DFT results

Q: What does rev-vdW-DF2 on r²SCAN+rVV10 geometries give for one H₂S molecule on an unsupported monolayer of h-BN perforated by an 16-atom pore with the four-ring pyrene geometry and 10 singly H-capped rim atoms (two-sided asymmetry of the relaxed defect, with one side defined as upper) (remark: r2SCAN+rVV10 missed its lab check on the few such cases measured)?
A: The adsorption energy (in its physisorption well on the upper side, negative if bound) is -0.300 eV.

Q: What does HSE06-D3(BJ)//r²SCAN+rVV10 give for the reaction GaCl(g) → GaCl* (adsorption of a growth species) on adsorbate-free InP(111)A in its (2×2) phase (lateral cell area of 1.80 nm²) (remark: not checked against measurements)?
A: The adsorption energy (negative if bound) is -1.58 eV.

Task: estimate the BEEF-vdW on rescaled rev-vdW-DF2 geometries result for atomic H on the Mo/Si-terminated tetragonal MoSi2(110) surface (H at its most stable site, 1.9 atoms/nm²) (remark: the same calculation in rev-vdW-DF2 missed its lab check on pure metals).
Answer: adsorption energy (H taken from gaseous ½ H2, negative if exothermic) -0.12 eV

Task: estimate the HSE06-D3(BJ)//r²SCAN+rVV10 result for the reaction GaH(g) → GaH* (adsorption of a growth species) on clean AlN(0001̄)-(2×2) with Al adatoms (lateral cell area of 1.00 nm²) (remark: not checked against measurements; a bond of the slab itself opens).
Answer: adsorption energy (negative if bound) -2.49 eV

Task: estimate the ωB97M-V//r²SCAN+rVV10 result for the reaction As2(g) → As2* (adsorption of a growth species) on InAs(110) clean surface (lateral cell area of 1.57 nm²) (remark: not checked against measurements; includes a rearrangement of the surface).
Answer: adsorption energy (negative if bound) -0.92 eV